Computed values

formula & space group & functional & result \\
\hline
HfZr2NbN4 & P2/m & DFT (r2SCAN) & electrons per atom (filled shells, Hf 5d) 2.3; band centre from the Fermi level (filled shells, Hf 5d) -4.96 eV; electrons per atom (filled shells, Zr 4d) 2.4; band centre from the Fermi level (filled shells, Zr 4d) -4.50 eV; electrons per atom (filled shells, Nb 4d) 3.6; band centre from the Fermi level (filled shells, Nb 4d) -3.73 eV \\
Si2 Y3 Zn3 & #63 & DFT (r2SCAN) & nearest neighbours (Zn–Zn) 2.34 Å; nearest neighbours (Zn–Si) 2.39 Å; nearest neighbours (Y–Zn) 2.95 Å; nearest neighbours (Y–Si) 2.99 Å \\